* a single Pd adatom on one layer of pseudomorphic Pd on W(110): RPBE (remark: the same calculation in r2SCAN+rVV10 missed its lab check on metal adatoms; the added element's arrangement is assumed) adsorption energy from the free atom (negative if bound) -2.355 eV
* single W adatom on clean AlN(10-10): rev-vdW-DF2 (remark: the same calculation in r2SCAN+rVV10 missed its lab check on metal adatoms) adsorption energy from the free atom (negative if bound) -3.748 eV
* single Pd adatom on H-terminated Si(111) (one H per surface Si atom): r²SCAN+rVV10 (remark: this method missed its lab check on metal adatoms; it lies within the top layers, so is no ordinary adatom) adsorption energy from the free atom (negative if bound) -3.531 eV
* single Cu adatom on Ir(1 ML, pseudomorphic)/Ru(0001): r²SCAN+rVV10 (remark: this method missed its lab check on metal adatoms; the added element's arrangement is assumed) adsorption energy from the free atom (negative if bound) -3.567 eV
* a single Au adatom on Pd(111): RPBE (remark: the same calculation in r2SCAN+rVV10 missed its lab check on metal adatoms; the slab's magnetism may be an artefact) adsorption energy from the free atom (negative if bound) -2.239 eV
* single Ru adatom on Ag-substituted Cu(100) (Ag in 1/4 of the top layer): PBEsol (remark: the same calculation in r2SCAN+rVV10 missed its lab check on metal adatoms; the adatom is metastable, as it's lower once it enters or rearranges the surface; the added element's arrangement is assumed) adsorption energy from the free atom (negative if bound) -4.228 eV
* one Ir adatom on Ir(111) with substitutional Cr at x = 0.25 in the first atomic layer: PBEsol (remark: the same calculation in r2SCAN+rVV10 missed its lab check on metal adatoms; the added element's arrangement is assumed) adsorption energy from the free atom (negative if bound) -6.867 eV
* single Cu adatom on Mo(110) with both in-plane lattice constants reduced by 1.5%: PBEsol (remark: the same calculation in r2SCAN+rVV10 missed its lab check on metal adatoms) adsorption energy from the free atom (negative if bound) -3.730 eV
* lone hydrogen adatom on monolayer WSe2: rev-vdW-DF2 (remark: not checked against measurements) adsorption energy from the free atom (negative if bound) -1.030 eV
* one Rh adatom on Rh(111) with substitutional Mn at x = 0.25 in the first atomic layer: PBEsol (remark: the same calculation in r2SCAN+rVV10 missed its lab check on metal adatoms; the added element's arrangement is assumed) adsorption energy from the free atom (negative if bound) -5.179 eV
* single Rh adatom on clean GaN(10-10): HSE06+D3(BJ)//r²SCAN+rVV10 (remark: the same calculation in r2SCAN+rVV10 missed its lab check on metal adatoms) adsorption energy from the free atom (negative if bound) -2.839 eV
* single Mo adatom on clean NiAl(110): rev-vdW-DF2 (remark: the same calculation in r2SCAN+rVV10 missed its lab check on metal adatoms; functionals disagree on its spin) adsorption energy from the free atom (negative if bound) -3.528 eV
* single Cu adatom on Ta-substituted Co(0001) (Ta in 1/4 of the top layer): r²SCAN+rVV10 (remark: this method missed its lab check on metal adatoms; the added element's arrangement is assumed) adsorption energy from the free atom (negative if bound) -3.836 eV
* single Mo adatom on Co-substituted Ta(110) (Co in 1/4 of the top layer): r²SCAN+rVV10 (remark: this method missed its lab check on metal adatoms; the adatom is metastable, as it's lower once it enters or rearranges the surface; the slab's magnetism may be an artefact; the added element's arrangement is assumed) adsorption energy from the free atom (negative if bound) -5.052 eV
* isolated Si adatom on clean β-Si3N4(0001): rev-vdW-DF2 (remark: not checked against measurements; the adatom is metastable, as it's lower once it enters or rearranges the surface; the surface is metastable, as it has a lower form) adsorption energy from the free atom (negative if bound) -4.830 eV
* O monomer on Ni(111): RPBE (remark: not checked against measurements) adsorption energy from the free atom (negative if bound) -5.006 eV